First-principles data

formula  space group  case  functional  result
rhodium monosilicide (RhSi)  No. 62  Cl_i migration, stable site: Cl on an Si site with the Si kicked out, topmost saddle for [010] hopping, Cl surrounded by 3 Si and 2 Rh, host Si pushed off-site  r²SCAN  lower local-mode energy ħω_⊥ of chlorine transverse to the path (frozen host) 25 meV; higher vibrational energy ħω of Cl perpendicular to the migration path (host atoms fixed) 44 meV
vanadium aluminium carbide (V2AlC)  No. 194  Cl_i migration, 3D migration, highest saddle point, Cl with 6 V neighbours, host C atoms relaxed off-site  r²SCAN  lowest of the three local vibrational mode energies of Cl (host atoms fixed) 46 meV; Cl vibrational energy ħω (middle of three modes, frozen host lattice) 49 meV; highest Cl vibrational frequency ħω in the rigid-lattice approximation 53 meV